Compound  Space group  Theory  Remark  Calculated band gap [eV]
K₃NbO₂S₂  #42  HSEsol  -  4.19
Mn₃Sb₂As  #63  r²SCAN  -  0.00
LaYO₂(C₂O₄)  #8  HSE  -  4.44
Na2AgYCl6  R-3  HSE  -  5.23
AgCuCl₄  #2  HSE  -  1.22
Th₂AsON  #156  HSE  -  1.50
K₂PtAs₂  #63  HSE  -  0.95
HoRhCuSi2  I-4m2  r²SCAN  4f levels left out  0.00